{"compound": "niobium(II) oxide (NbO)", "space_group": "No. 221", "system": "Mg atom occupying a Nb lattice site (Mg_Nb), substituted fraction x = 1/12", "method": "r2SCAN+rVV10", "electronic density of states near the Fermi level (within about 0.4 eV) [states/eV per atom]": 0.326}
{"compound": "La2RuFeSi4", "space_group": "Amm2", "system": "(010) surface, 6.3 Å film", "method": "MACE-MPA-0 (machine-learned potential)", "specific surface energy [J/m^2]": 1.48}